Calculated properties

(0001) Re3ON surface (#164); DFT-r2SCAN; electron work function: 6.46 eV
Nb2GaGe2Si (Pmma), (001) surface; DFT-r2SCAN; electron work function: 4.28 eV
Zr2S (Pnma), (102) surface; r²SCAN+rVV10; electron work function: 3.44 eV
MgAl2Ge2 (P-3m1), (0001) surface; DFT-r2SCAN; electron work function: 2.82 eV
(10-11) NiCo surface (#166); DFT-r2SCAN; electron work function: 4.68 eV
(10-12) Sc3GeN2 surface (#194); DFT-r2SCAN; electron work function: 3.15 eV
NiGaSn (R-3m), (01-18) surface, no spin; DFT-PBEsol; electron work function: 4.42 eV
(110) PtIr3P2 surface (#109); DFT-r2SCAN; electron work function: 5.23 eV
(105) ThCr2Si2-type Ni2SmAs2 surface, spin-unpolarized; DFT-r2SCAN; electron work function: 3.45 eV
(102) AlCuPt2 surface (#123); DFT-r2SCAN; electron work function: 5.10 eV
(001) IrRhP surface (#131); DFT-r2SCAN; electron work function: 5.03 eV
(041) AcSi surface (#63); r²SCAN+rVV10; electron work function: 2.38 eV